First-principles data

According to HISS, a neutral Mo vacancy (site 1 of 2) in a sheet of TaMo2S6 (27-atom cell) has a work function of 6.38 eV.
According to HSE06@PBE, a (11-20)-oriented MgZnSSe surface (R3m) (d<sub>slab</sub> = 6.0 Å) has an electron affinity of 3.07 eV.
According to HSE06, Zr5IrGa2 (I4/mmm) has a density of states within about 0.4 eV of the Fermi level of 0.578 states/eV per atom.
At the optB88-vdW level, a neutral vacant silver site (Vac<sub>Ag</sub>) in BaMg<sub>6</sub>Ag<sub>2</sub> (P4/mmm) (36-atom cell, chemical potentials of the pure elements) (remark: doubtful: it includes the strain energy of another functional's geometry) shows a formation energy of 1.01 eV.
According to PBEsol, a (001) film of Pb3S2Br2 (about 8 Å thick (on the ordered crystal's own axes), with Cl for the outermost Br) has an electron affinity of 3.80 eV.
According to r²SCAN, a neutral O vacancy (site 3 of 5) in Fe9O10 (P-1) (38-atom cell, Fe-rich) (remark: not the ground state) has a formation energy of 0.72 eV.
At the r²SCAN+rVV10 level, a niobium atom occupying a vanadium lattice site (Nb<sub>V</sub>) (site 1 of 2) in V<sub>5</sub>RuGa<sub>2</sub> (P-4m2) (1 out of 20) shows a substitution energy of 0.37 eV.
According to TASK, P substituting for S (next to 1 Hf and 2 Sn) in a sheet of HfSnS4 (12.5% P) (remark: doubtful) has an electron affinity of 5.81 eV.
According to HISS, the (001) surface of Ca3RhCu (Pmmn) (12.9 Å film) has a density of states within about 0.2 eV of the Fermi level of 0.347 states/eV per atom.
At the HSE12s level, a (001)-oriented FePt<sub>2</sub> surface (I4/mmm) (d<sub>slab</sub> = 11.3 Å) (remark: doubtful: it includes the strain energy of another functional's geometry) shows a surface energy of 1.35 J/m².
According to LDA, a (100)-oriented Sn<sub>5</sub>As<sub>4</sub>P surface (I4/mmm) (d<sub>slab</sub> = 8.0 Å) (remark: doubtful) has a density of states within about 0.2 eV of the Fermi level of 0.518 states/eV per atom.
At the r²SCAN level, Cl substituting for Se (3-fold site) in Sb5Se8 (F-43m) (1 in 32) (remark: doubtful: the cells may differ in a second way, such as a distortion that only some of them made, so their differences needn't come from the stated change) shows a lattice constant a of 11.95 Å and a change in volume per atom of 2.624 %.
According to TM, Au substituting for In in D019 Ti3In (P63/mmc) (1 in 6) (remark: doubtful: it includes the strain energy of another functional's geometry) has a substitution energy of 0.29 eV.
At the r²SCAN+SOC level, a (100)-oriented CsAlH<sub>2</sub> surface (Cmcm) (d<sub>slab</sub> = 11.9 Å) shows an electron affinity of 1.40 eV.
At the SevenNet-l3i5 (machine-learned potential) level, a (100)-oriented AgInGeO<sub>4</sub> surface (I-4) (d<sub>slab</sub> = 13.5 Å) shows a surface energy of 0.65 J/m².
According to r²SCAN, a (100)-oriented Hf<sub>2</sub>Ir surface (I4/mmm) (d<sub>slab</sub> = 8.1 Å) has a work function of 3.82 eV.
According to r²SCAN, a neutral vacant zirconium site (Vac<sub>Zr</sub>) in Zr<sub>2</sub>Ir<sub>3</sub>In<sub>2</sub> (R-3m) (supercell of 28 atoms) has a mean outward shift of the defect site's first shell of neighbours of -0.047 Å and a largest shift of a host atom of 0.275 Å.
According to r²SCAN, a (11-20)-oriented Mg<sub>2</sub>LaZn<sub>2</sub>Sn<sub>2</sub> surface (R-3m) (d<sub>slab</sub> = 9.4 Å) has a surface energy of 0.68 J/m².
According to r²SCAN, a neutral vacant copper site (Vac<sub>Cu</sub>) in Na<sub>2</sub>CuAs (Cmcm) (32-atom cell, chemical potentials of the pure elements) has a formation energy of 1.04 eV.
At the HSE06 level, an iron atom occupying a silicon lattice site (Fe<sub>Si</sub>) in magnesium orthosilicate (P-3m1) (1 out of 6) (remark: doubtful: it includes the strain energy of another functional's geometry) shows a substitution energy of 6.38 eV.
At the r²SCAN level, a (100)-oriented YPt<sub>3</sub>P surface (I4mm) (d<sub>slab</sub> = 7.9 Å) shows a work function of 4.08 eV.
According to PBEsol, CaPdIn<sub>2</sub> (Cmcm) has a bulk modulus of 69 GPa.
At the PBEsol level, an arsenic atom occupying a germanium lattice site (As<sub>Ge</sub>) in Sc<sub>10</sub>Ge<sub>3</sub>Te<sub>3</sub> (P31m) (1 out of 9) shows a density of states within about 0.4 eV of the Fermi level of 0.789 states/eV per atom.
At the HSE06 level, MnCo<sub>3</sub>Fe<sub>6</sub>Ni<sub>6</sub> (I4mm) (remark: doubtful: it includes the strain energy of another functional's geometry) shows a formation energy of -0.09 eV per atom.